{"compound": "BaMgSe₂O₆", "space_group": "R-3, No. 148", "method": "HSE06 hybrid DFT", "remark": "without LO-TO splitting", "highest phonon wavenumber at q = 0 (without LO–TO splitting) [cm^-1]": 842}
{"compound": "Zn2Ge2Bi3As", "space_group": "C2", "system": "on the lattice of Zn2Sn2Bi3As", "method": "r2SCAN meta-GGA", "remark": "without LO-TO splitting", "highest phonon wavenumber at q = 0 (without LO–TO splitting) [cm^-1]": 199}
{"compound": "VInBiF₆", "space_group": "P3, No. 143", "method": "DFT (PBEsol)", "remark": "without LO-TO splitting", "highest phonon wavenumber at q = 0 (without LO–TO splitting) [cm^-1]": 394}
{"compound": "TaMo7", "space_group": "I4/mmm", "method": "PET-OMat-S (machine-learned potential)", "remark": "without LO-TO splitting", "highest phonon wavenumber at q = 0 (without LO–TO splitting) [cm^-1]": 244}
{"compound": "alpha-TiAu", "system": "+2.4% [001] uniaxial strain, lateral dimensions fixed", "method": "HSE06 hybrid DFT", "remark": "without LO-TO splitting", "highest phonon wavenumber at q = 0 (without LO–TO splitting) [cm^-1]": 298}
{"compound": "Ti₄NO", "space_group": "P2/m, No. 10", "system": "using the Ti₄CO cell parameters", "method": "r2SCAN meta-GGA", "remark": "without LO-TO splitting", "highest phonon wavenumber at q = 0 (without LO–TO splitting) [cm^-1]": 549}
{"compound": "Lu₄PAsBi₂", "space_group": "P2/m, No. 10", "method": "r2SCAN meta-GGA", "remark": "without LO-TO splitting", "highest phonon wavenumber at q = 0 (without LO–TO splitting) [cm^-1]": 256}
{"compound": "Pb3CdSn2S6", "space_group": "Amm2", "method": "r2SCAN meta-GGA", "remark": "without LO-TO splitting", "highest phonon wavenumber at q = 0 (without LO–TO splitting) [cm^-1]": 246}
{"compound": "Ag₂Mg₂In₂TeSe₅", "space_group": "P1, No. 1", "method": "PET-OMat-S (machine-learned potential)", "remark": "without LO-TO splitting", "highest phonon wavenumber at q = 0 (without LO–TO splitting) [cm^-1]": 279}
{"compound": "In2GaTe3", "space_group": "P-3m1", "method": "DFT (PBEsol)", "remark": "without LO-TO splitting", "highest phonon wavenumber at q = 0 (without LO–TO splitting) [cm^-1]": 123}
{"compound": "GaAuBi₂", "space_group": "R3m, No. 160", "method": "HSE06 hybrid DFT", "remark": "without LO-TO splitting", "highest phonon wavenumber at q = 0 (without LO–TO splitting) [cm^-1]": 184}
{"compound": "In₃Al₂AsSb₄", "space_group": "R3m, No. 160", "system": "at 0.5 gigapascals", "method": "DFT (PBEsol)", "remark": "without LO-TO splitting", "highest phonon wavenumber at q = 0 (without LO–TO splitting) [cm^-1]": 347}
{"compound": "In7P6As", "space_group": "R3m", "method": "PET-MAD-S 1.6 (machine-learned potential)", "remark": "without LO-TO splitting", "highest phonon wavenumber at q = 0 (without LO–TO splitting) [cm^-1]": 332}
{"compound": "Ba₂PtCuSb₂", "space_group": "P-6m2, No. 187", "method": "DFT (PBEsol)", "remark": "without LO-TO splitting", "highest phonon wavenumber at q = 0 (without LO–TO splitting) [cm^-1]": 189}
{"compound": "Pd₅ZnSe", "space_group": "P4/mmm, No. 123", "method": "r2SCAN meta-GGA", "remark": "without LO-TO splitting", "highest phonon wavenumber at q = 0 (without LO–TO splitting) [cm^-1]": 219}
{"compound": "Ni7Ge", "space_group": "Fm-3m", "system": "+3.6% biaxial strain in the (001) plane", "method": "HSE12", "remark": "doubtful; without LO-TO splitting", "highest phonon wavenumber at q = 0 (without LO–TO splitting) [cm^-1]": 256}